Calculations on Cu3Mg2SbO6 (R-3c) with DFT-r2SCAN yield an electrons per atom (filled shells, O 2p) of 5.2 and a band centre from the valence band top (filled shells, O 2p) of -4.72 eV.
With r²SCAN+rVV10, we obtain for Rb2K2P3 (#63) a field gradient Vzz (Rb) of -2.43 ×10²¹ V/m², a field gradient's asymmetry (Rb) of 0.06, a quadrupole coupling size (Rb) of 7.85 MHz and a highest NQR line (Rb) of 3.93 MHz.
With DFT-r2SCAN, we obtain for SrNi4As3 (P4/mmm) a nearest neighbours (Ni–As) of 2.33 Å and a nearest neighbours (Sr–As) of 3.27 Å.
With r²SCAN+rVV10, we obtain for ScP2S6 (#146) a formation energy of -0.7 eV per atom.
Calculations on KTlAg2Cl6 (R3) with r²SCAN+rVV10 yield a field gradient Vzz (K) of 0.84 ×10²¹ V/m², a field gradient's asymmetry (K) of 0.00, a quadrupole coupling size (K) of 1.22 MHz, a highest NQR line (K) of 0.611 MHz, a field gradient Vzz (Tl) of -0.56 ×10²¹ V/m² and a field gradient's asymmetry (Tl) of 0.00.
With DFT-r2SCAN, we obtain for Y3CuSe2 (#12) a plasma frequency of 2.19 eV, a rms Fermi velocity of 2.68 ×10⁵ m/s, a resistivity times mean free path of 29.7 ×10⁻¹⁶ Ω m², a lowest plasma frequency of 1.87 eV, a highest plasma frequency of 2.34 eV and a resistivity times mean free path along best axis of 26.1 ×10⁻¹⁶ Ω m².
With DFT-r2SCAN, we obtain for Ca3Pt2Zn3 (#62) a states at Fermi level with spin-orbit coupling of 0.39 per eV per atom and a cohesive energy with spin-orbit coupling of 3.32 eV/atom.
With r²SCAN+rVV10, we obtain for C20H14Cl2N2 (#2) a mean electron effective mass of 9.20 electron masses.
Calculations on PtAsTe4 (#12) with r²SCAN+rVV10 yield an elastic constant (C46) of 1.9 GPa.
Calculations on Zr2Co3Pt3 (Pmmm) with DFT-r2SCAN yield a resistivity times mean free path along worst axis of 44.8 ×10⁻¹⁶ Ω m² and a spin polarisation of current of -25 %.
With r²SCAN shifted to the HSE06 gap, we obtain for Bi2AuNpO8 (#2) a refractive index at 589 nm (at 50° from c) of 2.21, a refractive index at 589 nm (at 41° from c) of 2.58 and a refractive index at 589 nm (at 46° from b) of 2.67.
With DFT-r2SCAN, we obtain for Ta3Zn (P4/mmm) a mean Bader charge (Ta) of 0.23 e and a mean Bader charge (Zn) of -0.68 e.